Relaxed structures from a DFT study of these cases:
- H2O adsorbed on a full inhibitor layer of ethanol (bound by EtOH + OH* → C2H5O* + H2O; 5.6 per nm²) on Cu2O(100) with 5.6 bridging OH per nm² (a model of copper's native oxide)
- the reaction C2H5O* + H2O → EtOH + OH* at a full inhibitor layer of ethanol (bound by EtOH + OH* → C2H5O* + H2O; 5.6 per nm²) on Cu2O(100) with 5.6 bridging OH per nm² (a model of copper's native oxide)

They can include metastable forms and reference structures, such as a clean host or a free molecule. Learned potentials proposed many of the starting structures, and made any amorphous part.

A slab (C16Cu64H50O41), relaxed in r2SCAN+rVV10 with the first 56 atoms held:
171
Lattice="11.9648 0 0 0 11.9648 0 0 0 27.5" pbc="T T F"
H 2.984 0.804 6.008
H 8.967 0.816 6.012
H 5.975 3.802 6.002
H 11.955 3.81 6.005
H 2.991 6.791 6.003
H 8.97 6.787 6
H 5.982 9.79 6.003
H 11.963 9.783 6.015
O 5.976 2.989 6.521
O 11.957 2.994 6.521
O 2.989 5.976 6.522
O 8.971 5.975 6.521
O 5.98 8.975 6.521
O 11.962 8.967 6.53
O 2.984 11.954 6.526
O 8.966 11.963 6.525
Cu 1.565 0.014 7.71
Cu 4.402 0.014 7.711
Cu 7.549 0.019 7.711
Cu 10.384 0.017 7.71
Cu 1.411 3.013 7.706
Cu 4.558 3.011 7.706
Cu 7.394 3.013 7.707
Cu 10.54 3.014 7.707
Cu 1.57 6.001 7.706
Cu 4.406 5.999 7.708
Cu 7.552 5.999 7.706
Cu 10.388 6.001 7.708
Cu 1.416 8.988 7.714
Cu 4.563 8.997 7.706
Cu 7.397 8.995 7.708
Cu 10.542 8.988 7.713
O 5.975 0.001 8.656
O 2.984 2.989 8.651
O 8.967 2.991 8.653
O 5.98 5.982 8.652
O 11.962 5.983 8.652
O 2.992 8.972 8.655
O 8.968 8.971 8.656
O 11.957 11.963 8.655
Cu 2.983 1.487 9.713
Cu 5.978 1.505 9.71
Cu 8.969 1.488 9.714
Cu 11.959 1.503 9.708
Cu 2.985 4.491 9.708
Cu 5.98 4.481 9.716
Cu 8.97 4.493 9.71
Cu 11.96 4.482 9.714
Cu 2.989 7.469 9.715
Cu 5.978 7.486 9.708
Cu 8.969 7.469 9.718
Cu 11.961 7.485 9.71
Cu 2.986 10.476 9.71
Cu 5.977 10.463 9.717
Cu 8.969 10.476 9.71
Cu 11.958 10.46 9.715
O 0.042 2.991 10.79
O 5.926 2.99 10.795
O 2.992 5.977 10.79
O 8.959 5.978 10.793
O 5.988 8.97 10.787
O 11.938 8.97 10.787
O 2.997 11.962 10.788
O 8.969 11.962 10.788
Cu 10.497 2.996 11.839
Cu 1.516 0.005 11.87
Cu 4.471 0.009 11.884
Cu 7.483 0.009 11.867
Cu 10.461 0.018 11.864
Cu 1.498 2.995 11.92
Cu 4.468 2.981 11.919
Cu 7.423 2.997 11.863
Cu 7.471 5.947 11.875
Cu 1.507 5.983 11.875
Cu 4.467 5.965 11.891
Cu 10.446 5.989 11.879
Cu 1.459 8.978 11.863
Cu 4.501 8.958 11.863
Cu 7.467 8.97 11.877
Cu 10.455 8.962 11.869
O 0.009 0.035 12.91
O 5.983 0.03 12.926
O 8.967 3.005 12.857
O 5.974 5.928 12.945
O 11.962 6.007 12.922
O 2.98 8.962 12.888
O 8.966 8.958 12.938
O 2.984 2.99 13.01
Cu 8.967 1.426 13.793
Cu 11.912 4.419 13.844
Cu 8.994 4.554 13.846
Cu 2.892 7.397 13.839
Cu 8.921 7.353 13.839
Cu 6.1 7.532 13.839
Cu 5.999 10.385 13.814
Cu 11.881 10.394 13.803
Cu 9.025 10.561 13.843
Cu 2.994 1.386 13.919
Cu 0.007 1.613 13.855
Cu 5.976 1.593 13.897
Cu 5.95 4.348 13.891
Cu 3.013 4.613 13.884
Cu 11.94 7.578 13.88
Cu 3.003 10.52 13.856
O 8.938 0.033 15.01
O 6.017 8.969 15.008
O 11.76 9.013 15.036
O 11.855 3.019 15.056
O 8.872 5.947 15.054
O 2.933 6.028 15.088
O 2.946 11.903 15.074
O 5.902 2.968 15.152
H 7.994 9.104 15.647
H 10.918 0.126 15.654
H 7.915 3.135 15.664
H 1.876 3.151 15.665
H 10.849 6.117 15.688
H 4.926 11.956 15.728
H 4.64 7.008 15.777
H 1.716 9.005 15.844
C 9.897 0.15 16.067
C 0.868 3.103 16.103
H 4.607 5.279 16.078
C 9.833 6.054 16.11
C 3.983 6.18 16.064
C 6.974 9.095 16.064
C 3.908 11.893 16.144
C 6.938 3.023 16.156
C 0.675 9.167 16.158
H 7.132 0.901 16.435
H 4.491 3.054 16.367
H 3.972 9.75 16.395
H 0.991 0.996 16.507
H 9.765 1.135 16.529
H 6.816 10.069 16.542
H 0.603 10.206 16.501
H 0.698 4.046 16.64
H 9.979 3.953 16.552
H 7.001 7.008 16.594
H 9.645 6.999 16.632
H 9.88 10.041 16.615
H 3.74 0.826 16.745
H 6.762 3.927 16.75
C 6.929 1.793 17.033
C 0.785 1.926 17.046
H 0.448 7.181 16.961
C 3.782 10.648 16.992
H 3.396 3.843 17.095
C 9.751 4.889 17.069
C 6.842 7.979 17.074
C 9.729 11.015 17.087
O 3.979 3.087 17.197
C 0.306 8.218 17.274
C 3.386 6.447 17.427
H 2.789 10.581 17.44
H 5.975 1.686 17.548
H 11.763 1.864 17.51
H 8.758 4.822 17.518
H 2.917 7.431 17.452
H 5.856 7.992 17.541
H 8.733 11.045 17.534
H 11.232 8.36 17.574
H 2.619 5.708 17.675
H 7.717 1.881 17.787
H 1.54 2.031 17.829
H 4.519 10.681 17.8
H 10.481 5.023 17.872
H 7.594 8.1 17.859
H 10.47 11.128 17.883
H 0.941 8.401 18.145
H 4.16 6.407 18.196

A slab (C16Cu64H50O41), relaxed in r2SCAN+rVV10 with the first 56 atoms held:
171
Lattice="11.9648 0 0 0 11.9648 0 0 0 27.5" pbc="T T F"
H 2.984 0.804 6.008
H 8.967 0.816 6.012
H 5.975 3.802 6.002
H 11.955 3.81 6.005
H 2.991 6.791 6.003
H 8.97 6.787 6
H 5.982 9.79 6.003
H 11.963 9.783 6.015
O 5.976 2.989 6.521
O 11.957 2.994 6.521
O 2.989 5.976 6.522
O 8.971 5.975 6.521
O 5.98 8.975 6.521
O 11.962 8.967 6.53
O 2.984 11.954 6.526
O 8.966 11.963 6.525
Cu 1.565 0.014 7.71
Cu 4.402 0.014 7.711
Cu 7.549 0.019 7.711
Cu 10.384 0.017 7.71
Cu 1.411 3.013 7.706
Cu 4.558 3.011 7.706
Cu 7.394 3.013 7.707
Cu 10.54 3.014 7.707
Cu 1.57 6.001 7.706
Cu 4.406 5.999 7.708
Cu 7.552 5.999 7.706
Cu 10.388 6.001 7.708
Cu 1.416 8.988 7.714
Cu 4.563 8.997 7.706
Cu 7.397 8.995 7.708
Cu 10.542 8.988 7.713
O 5.975 0.001 8.656
O 2.984 2.989 8.651
O 8.967 2.991 8.653
O 5.98 5.982 8.652
O 11.962 5.983 8.652
O 2.992 8.972 8.655
O 8.968 8.971 8.656
O 11.957 11.963 8.655
Cu 2.983 1.487 9.713
Cu 5.978 1.505 9.71
Cu 8.969 1.488 9.714
Cu 11.959 1.503 9.708
Cu 2.985 4.491 9.708
Cu 5.98 4.481 9.716
Cu 8.97 4.493 9.71
Cu 11.96 4.482 9.714
Cu 2.989 7.469 9.715
Cu 5.978 7.486 9.708
Cu 8.969 7.469 9.718
Cu 11.961 7.485 9.71
Cu 2.986 10.476 9.71
Cu 5.977 10.463 9.717
Cu 8.969 10.476 9.71
Cu 11.958 10.46 9.715
O 0.008 2.989 10.786
O 5.977 2.99 10.789
O 2.939 5.976 10.792
O 9.014 5.979 10.794
O 0.001 8.97 10.794
O 5.969 8.97 10.791
O 2.992 11.962 10.787
O 8.95 11.963 10.785
Cu 7.505 5.987 11.843
Cu 10.434 0.004 11.865
Cu 1.482 3.001 11.883
Cu 4.491 3.002 11.869
Cu 7.47 3.01 11.864
Cu 10.491 2.996 11.867
Cu 1.48 5.974 11.916
Cu 4.433 5.988 11.864
Cu 10.473 5.987 11.919
Cu 4.481 8.939 11.874
Cu 1.478 8.959 11.892
Cu 7.454 8.981 11.879
Cu 10.479 8.974 11.877
Cu 1.507 11.949 11.866
Cu 4.473 11.961 11.875
Cu 7.467 11.954 11.866
O 2.991 3.025 12.928
O 8.984 3.025 12.907
O 5.975 5.998 12.861
O 2.985 8.918 12.945
O 8.969 8.997 12.924
O 5.975 11.95 12.933
O 11.953 11.952 12.893
O 11.961 5.986 13.005
Cu 3.007 1.414 13.813
Cu 8.892 1.42 13.801
Cu 6.034 1.587 13.839
Cu 5.977 4.418 13.794
Cu 8.929 7.409 13.847
Cu 6.005 7.548 13.847
Cu 5.93 10.346 13.837
Cu 11.866 10.387 13.846
Cu 3.107 10.523 13.838
Cu 0.015 1.548 13.857
Cu 0.006 4.381 13.913
Cu 2.981 4.588 13.899
Cu 8.988 4.602 13.855
Cu 2.954 7.34 13.894
Cu 0.021 7.607 13.884
Cu 8.953 10.569 13.881
O 8.774 0.04 15.035
O 5.95 3.022 15.007
O 3.023 11.962 15.006
O 11.923 2.936 15.07
O 8.879 6.007 15.058
O 5.883 8.943 15.054
O 11.904 9.017 15.092
O 2.906 5.962 15.156
H 5 0.13 15.644
H 1.939 2.989 15.725
H 7.93 3.106 15.651
H 4.922 6.13 15.661
H 10.865 6.135 15.665
H 7.86 9.119 15.687
H 10.695 0.033 15.843
H 1.654 9.983 15.78
C 3.981 0.123 16.062
C 0.92 2.93 16.14
C 6.909 3.136 16.064
C 9.857 6.086 16.104
H 1.604 8.254 16.085
C 6.845 9.052 16.11
C 0.99 9.162 16.068
C 9.654 0.196 16.157
C 3.947 6.017 16.156
H 0.979 0.788 16.4
H 4.147 3.895 16.435
H 1.501 6.052 16.394
H 3.824 1.097 16.54
H 9.582 1.236 16.498
H 9.973 3.976 16.498
H 6.783 4.123 16.525
H 6.882 1.063 16.617
H 6.998 6.951 16.55
H 9.69 7.027 16.645
H 4.008 10 16.592
H 6.653 9.995 16.632
H 0.754 3.83 16.738
H 3.772 6.921 16.751
C 0.791 1.689 16.994
C 3.943 4.787 17.033
C 9.771 4.905 17.042
H 9.426 10.177 16.965
C 6.736 2.039 17.087
H 0.375 6.803 17.118
C 6.767 7.886 17.068
C 3.848 10.971 17.072
O 1.008 6.09 17.236
C 9.285 11.214 17.275
H 11.763 1.625 17.442
C 0.396 9.435 17.431
H 5.74 2.075 17.534
H 2.989 4.677 17.55
H 8.785 4.845 17.507
H 5.775 7.815 17.517
H 11.908 10.427 17.46
H 2.862 10.984 17.538
H 8.246 11.357 17.574
H 11.581 8.708 17.676
H 1.528 1.722 17.802
H 4.731 4.878 17.786
H 10.528 5.003 17.824
H 7.477 2.151 17.883
H 7.497 8.021 17.871
H 4.599 11.093 17.857
H 9.919 11.399 18.146
H 1.169 9.379 18.201

A slab (C14Cu64H44O40), relaxed in r2SCAN+rVV10 with the first 56 atoms held:
162
Lattice="11.9648 0 0 0 11.9648 0 0 0 27.5" pbc="T T F"
H 2.984 0.804 6.008
H 8.967 0.816 6.012
H 5.975 3.802 6.002
H 11.955 3.81 6.005
H 2.991 6.791 6.003
H 8.97 6.787 6
H 5.982 9.79 6.003
H 11.963 9.783 6.015
O 5.976 2.989 6.521
O 11.957 2.994 6.521
O 2.989 5.976 6.522
O 8.971 5.975 6.521
O 5.98 8.975 6.521
O 11.962 8.967 6.53
O 2.984 11.954 6.526
O 8.966 11.963 6.525
Cu 1.565 0.014 7.71
Cu 4.402 0.014 7.711
Cu 7.549 0.019 7.711
Cu 10.384 0.017 7.71
Cu 1.411 3.013 7.706
Cu 4.558 3.011 7.706
Cu 7.394 3.013 7.707
Cu 10.54 3.014 7.707
Cu 1.57 6.001 7.706
Cu 4.406 5.999 7.708
Cu 7.552 5.999 7.706
Cu 10.388 6.001 7.708
Cu 1.416 8.988 7.714
Cu 4.563 8.997 7.706
Cu 7.397 8.995 7.708
Cu 10.542 8.988 7.713
O 5.975 0.001 8.656
O 2.984 2.989 8.651
O 8.967 2.991 8.653
O 5.98 5.982 8.652
O 11.962 5.983 8.652
O 2.992 8.972 8.655
O 8.968 8.971 8.656
O 11.957 11.963 8.655
Cu 2.983 1.487 9.713
Cu 5.978 1.505 9.71
Cu 8.969 1.488 9.714
Cu 11.959 1.503 9.708
Cu 2.985 4.491 9.708
Cu 5.98 4.481 9.716
Cu 8.97 4.493 9.71
Cu 11.96 4.482 9.714
Cu 2.989 7.469 9.715
Cu 5.978 7.486 9.708
Cu 8.969 7.469 9.718
Cu 11.961 7.485 9.71
Cu 2.986 10.476 9.71
Cu 5.977 10.463 9.717
Cu 8.969 10.476 9.71
Cu 11.958 10.46 9.715
O 5.988 2.989 10.794
O 11.963 2.991 10.789
O 2.973 5.978 10.786
O 8.987 5.978 10.791
O 5.966 8.97 10.788
O 11.948 8.97 10.792
O 2.988 11.962 10.792
O 8.965 11.962 10.791
Cu 4.479 5.968 11.838
Cu 1.499 0.006 11.869
Cu 4.468 0.006 11.888
Cu 7.481 0 11.874
Cu 10.444 0.02 11.882
Cu 1.481 3.008 11.875
Cu 4.499 2.982 11.871
Cu 7.468 2.993 11.886
Cu 10.486 2.993 11.88
Cu 1.496 5.987 11.879
Cu 7.499 5.959 11.864
Cu 10.457 5.983 11.895
Cu 1.461 8.977 11.886
Cu 4.473 8.971 11.861
Cu 7.445 8.967 11.877
Cu 10.461 8.97 11.872
O 5.982 0.013 12.935
O 11.958 0.038 12.922
O 2.992 3.007 12.921
O 8.982 3 12.931
O 5.983 5.937 12.893
O 0.001 5.998 12.945
O 2.975 8.981 12.925
O 8.954 8.965 12.924
Cu 2.952 1.415 13.838
Cu 5.918 7.522 13.816
Cu 5.942 10.383 13.849
Cu 11.905 10.408 13.833
Cu 8.939 1.412 13.851
Cu 0.083 1.599 13.892
Cu 6.002 1.591 13.882
Cu 0.036 4.418 13.879
Cu 5.941 4.382 13.868
Cu 3.043 4.587 13.861
Cu 8.997 4.574 13.88
Cu 3.03 7.404 13.869
Cu 8.932 7.382 13.854
Cu 11.955 7.583 13.873
Cu 8.967 10.541 13.868
Cu 3.012 10.564 13.861
O 8.883 -0.001 15.046
O 5.817 8.941 15
O 11.851 9.008 15.046
O 2.909 0.014 15.051
O 0.032 3.015 15.084
O 5.889 2.992 15.089
O 3.036 5.993 15.072
O 8.881 5.986 15.07
H 3.87 6 15.558
H 4.885 0.138 15.7
H 10.854 0.103 15.721
H 7.864 3.17 15.733
H 10.847 6.199 15.729
H 1.861 9.197 15.686
H 2.007 3.124 15.756
H 7.733 8.922 15.818
C 3.865 0.109 16.112
C 9.828 0.067 16.12
C 6.849 3.08 16.149
C 9.83 6.092 16.138
C 6.68 8.897 16.138
C 0.846 9.12 16.105
C 0.98 3.09 16.156
H 6.656 6.76 16.367
H 7.012 0.966 16.517
H 10.032 3.982 16.513
H 1.019 7.017 16.529
H 9.891 9.921 16.521
H 1.039 0.979 16.56
H 3.699 1.065 16.623
H 3.933 9.973 16.569
H 0.645 10.061 16.633
H 9.657 1.011 16.654
H 0.811 4.035 16.686
H 6.646 4.005 16.703
H 9.606 7.016 16.687
H 6.497 9.8 16.733
C 6.411 7.652 16.954
C 0.829 1.912 17.091
C 6.777 1.881 17.067
C 9.773 4.895 17.059
C 0.772 7.946 17.052
C 3.734 10.92 17.08
C 9.676 10.853 17.053
H 5.361 7.61 17.254
H 5.785 1.788 17.512
H 11.782 1.871 17.499
H 8.777 4.783 17.492
H 11.74 7.861 17.49
H 8.663 10.808 17.458
H 2.732 10.887 17.513
H 1.533 2 17.923
H 7.507 1.992 17.875
H 10.492 5.021 17.873
H 7.031 7.644 17.855
H 1.496 8.078 17.86
H 10.379 10.941 17.886
H 4.458 11.031 17.892

A slab (C14Cu64H44O40), relaxed in r2SCAN+rVV10 with the first 56 atoms held:
162
Lattice="11.9648 0 0 0 11.9648 0 0 0 27.5" pbc="T T F"
H 2.984 0.804 6.008
H 8.967 0.816 6.012
H 5.975 3.802 6.002
H 11.955 3.81 6.005
H 2.991 6.791 6.003
H 8.97 6.787 6
H -0.001 9.783 6.015
H 5.982 9.79 6.003
O 5.976 2.989 6.521
O 11.957 2.994 6.521
O 2.989 5.976 6.522
O 8.971 5.975 6.521
O 5.98 8.975 6.521
O 11.962 8.967 6.53
O 2.984 11.954 6.526
O 8.966 11.963 6.525
Cu 1.565 0.014 7.71
Cu 4.402 0.014 7.711
Cu 7.549 0.019 7.712
Cu 10.384 0.017 7.71
Cu 1.411 3.013 7.706
Cu 4.558 3.011 7.706
Cu 7.394 3.013 7.707
Cu 10.54 3.014 7.707
Cu 1.57 6.001 7.706
Cu 4.406 5.999 7.708
Cu 7.552 5.999 7.706
Cu 10.388 6.001 7.708
Cu 1.416 8.988 7.714
Cu 4.563 8.997 7.706
Cu 7.397 8.995 7.708
Cu 10.542 8.988 7.713
O 5.975 0.001 8.656
O 2.984 2.988 8.651
O 8.967 2.99 8.653
O 5.98 5.982 8.652
O 11.962 5.983 8.652
O 2.992 8.972 8.655
O 8.968 8.971 8.656
O 11.957 11.963 8.655
Cu 2.983 1.487 9.714
Cu 5.978 1.505 9.71
Cu 8.969 1.488 9.714
Cu 11.958 1.503 9.708
Cu 2.985 4.491 9.708
Cu 5.98 4.481 9.716
Cu 8.97 4.493 9.71
Cu 11.96 4.482 9.714
Cu 2.989 7.469 9.715
Cu 5.978 7.486 9.708
Cu 8.969 7.469 9.718
Cu 11.961 7.485 9.71
Cu 2.986 10.476 9.71
Cu 5.977 10.464 9.717
Cu 8.969 10.476 9.71
Cu 11.958 10.46 9.715
O 5.991 2.989 10.793
O 11.959 2.99 10.788
O 2.971 5.978 10.786
O 8.989 5.978 10.791
O 5.961 8.971 10.789
O 11.946 8.971 10.793
O 2.988 11.961 10.793
O 8.964 11.962 10.79
Cu 4.474 5.957 11.841
Cu 1.498 0.001 11.872
Cu 4.467 0.001 11.89
Cu 10.443 0.014 11.881
Cu 1.48 2.999 11.871
Cu 4.5 2.981 11.867
Cu 7.47 2.987 11.889
Cu 10.485 2.989 11.883
Cu 1.494 5.982 11.879
Cu 7.499 5.952 11.862
Cu 10.457 5.98 11.897
Cu 1.458 8.972 11.888
Cu 4.47 8.967 11.862
Cu 7.441 8.964 11.876
Cu 10.458 8.964 11.873
Cu 7.48 11.961 11.875
O 5.982 0.002 12.936
O 11.955 0.027 12.923
O 2.992 3.001 12.915
O 8.983 2.995 12.937
O 5.982 5.923 12.891
O 0 5.99 12.947
O 2.973 8.971 12.927
O 8.95 8.956 12.923
Cu 2.951 1.408 13.833
Cu 5.912 7.511 13.813
Cu 11.893 10.397 13.834
Cu 8.929 1.405 13.855
Cu 0.077 1.59 13.89
Cu 5.999 1.579 13.883
Cu 0.029 4.41 13.881
Cu 5.931 4.368 13.867
Cu 3.04 4.58 13.857
Cu 8.987 4.571 13.883
Cu 3.026 7.394 13.871
Cu 8.903 7.376 13.856
Cu 11.961 7.575 13.875
Cu 5.942 10.376 13.856
Cu 8.955 10.53 13.872
Cu 3.003 10.554 13.863
O 2.898 0.007 15.047
O 5.801 8.93 14.998
O 11.838 8.998 15.049
O 8.866 11.955 15.048
O 0.027 3.005 15.083
O 5.878 2.98 15.091
O 3.03 5.983 15.072
O 8.851 5.98 15.074
H 3.87 5.987 15.55
H 4.873 0.126 15.702
H 10.834 0.101 15.729
H 7.854 3.153 15.733
H 10.813 6.228 15.732
H 1.841 9.217 15.693
H 2.003 3.111 15.753
H 7.702 8.893 15.848
C 3.852 0.102 16.111
C 9.807 0.056 16.125
C 6.839 3.068 16.15
C 9.8 6.096 16.141
C 0.828 9.117 16.111
C 0.976 3.078 16.154
C 6.644 8.868 16.15
H 6.615 6.727 16.353
H 6.999 0.956 16.527
H 10.045 3.988 16.497
H 1.039 7.013 16.515
H 9.888 9.908 16.514
H 1.031 0.967 16.556
H 3.689 1.06 16.619
H 0.609 10.047 16.649
H 3.912 9.967 16.576
H 9.629 0.995 16.665
H 0.809 4.023 16.685
H 6.64 3.996 16.7
H 9.558 7.01 16.7
H 6.455 9.763 16.755
C 6.357 7.612 16.945
C 0.776 7.932 17.047
C 9.659 10.835 17.05
C 0.823 1.9 17.088
C 6.762 1.874 17.073
C 9.769 4.89 17.052
C 3.714 10.916 17.081
H 5.299 7.569 17.218
H 8.642 10.778 17.444
H 5.767 1.783 17.513
H 11.775 1.86 17.496
H 8.778 4.754 17.487
H 11.747 7.825 17.485
H 2.71 10.887 17.511
H 1.528 1.985 17.92
H 7.488 1.986 17.883
H 10.488 5.023 17.865
H 6.951 7.592 17.862
H 1.498 8.07 17.857
H 10.353 10.924 17.891
H 4.434 11.029 17.896
